Simulation summary

r²SCAN predicts that Mg on Si's site at the Lomer edge dislocation in Si (space group Fd-3m) (Burgers vector 1/2⟨110⟩, line along ⟨110⟩, glide plane (001), core structure: 5/7 ring, one defect per 15.4 Å of line) (remark: this method missed its lab check; the crystal between the cell's cores is strongly sheared) has a dislocation binding energy of the defect with charge -1, positive if attractive of 1.95 eV and a dislocation binding energy of the defect with charge -2, positive if attractive of 2.09 eV.
r2SCAN on PBEsol geometries predicts that Mo-site Sn impurity at the mixed dislocation (b = 1/2⟨111⟩, character angle 71°) in cubic Mo (molybdenum) (space group Im$\bar{3}$m, cubic) (b = 1/2⟨111⟩, ξ ∥ ⟨111⟩, (110) glide plane, defect repeated periodically every 8.1 Å along the line) (remark: this method missed its lab check in other metals) has a dislocation binding energy E$_b$ (E$_b$ > 0 means attraction) of 0.89 eV.
r2SCAN on PBEsol geometries predicts that substitutional Si on the Al site at the 1/2⟨110⟩ 60° dislocation in cubic Al (aluminum) (space group Fm$\bar{3}$m, cubic) (b = 1/2⟨110⟩, ξ ∥ ⟨110⟩, (111) glide plane, defect repeated periodically every 8.5 Å along the line) (remark: this method missed its lab check) has a dislocation binding energy E$_b$ (E$_b$ > 0 means attraction) of 0.20 eV.
RPBE predicts that H interstitial at a basal ⟨a⟩ edge dislocation in hexagonal Co (cobalt) (space group P6$_3$/mmc, hexagonal) (1/3⟨11-20⟩(0001) slip system, line direction ξ = ⟨1-100⟩, 1 defect per 8.7 Å of line length) (remark: the same calculation in r2SCAN missed its lab check in other metals) has a dislocation binding energy E$_b$ (E$_b$ > 0 means attraction) of 0.05 eV.
r²SCAN gives C_As at the Ga core of the 30° Shockley partial dislocation in cubic GaAs (gallium arsenide) (space group F$\bar{4}$3m, cubic) (Burgers vector 1/6⟨112⟩, line along ⟨110⟩, glide plane (111), core structure: glide set, with its core atoms paired along the line, one defect per 16.0 Å of line) (remark: this method missed its lab check in Si; includes the potential of a charged line, which depends on the cell) a binding energy to the dislocation (positive = attractive) at a Fermi level 0.18 eV above the VBM of 0.82 eV and a binding energy to the dislocation (positive = attractive) at a Fermi level 0.88 eV above the VBM of 0.16 eV.
HSE06 on r2SCAN geometries gives interstitial hydrogen at the basal 90° Shockley partial with an carbon core in hexagonal SiC (silicon carbide) (space group P6$_3$mc, hexagonal) (4H polytype, Burgers vector 1/3⟨1-100⟩, line along ⟨11-20⟩, glide plane (0001), core structure: glide set, with the double-period reconstruction, one defect per 12.3 Å of line) (remark: the same calculation in r2SCAN missed its lab check in Si) a binding energy to the dislocation (positive = attractive) at a Fermi level 0.49 eV above the VBM of 1.31 eV and a binding energy to the dislocation (positive = attractive) at a Fermi level 2.91 eV above the VBM of 1.69 eV.
PBEsol predicts that substitutional Mn on the W site at the 1/2⟨111⟩ edge dislocation in cubic W (tungsten) (space group Im$\bar{3}$m, cubic) (b = 1/2⟨111⟩, ξ ∥ ⟨112⟩, (110) glide plane, defect repeated periodically every 7.7 Å along the line) (remark: the same calculation in r2SCAN missed its lab check) has a dislocation binding energy E$_b$ (E$_b$ > 0 means attraction) of 1.37 eV.
HSE06 on r2SCAN geometries gives interstitial hydrogen at an a-type threading edge dislocation (TED) in hexagonal GaN (gallium nitride) (space group P6$_3$mc, hexagonal) (Burgers vector 1/3⟨11-20⟩, line along [0001], glide plane (1-100), core structure: 5/7 ring, one defect per 10.4 Å of line) (remark: the same calculation in r2SCAN missed its lab check in Si) a binding energy to the dislocation (positive = attractive) at a Fermi level 1.6 eV above the VBM of 2.41 eV and a binding energy to the dislocation (positive = attractive) at a Fermi level 2.8 eV above the VBM of 4.30 eV.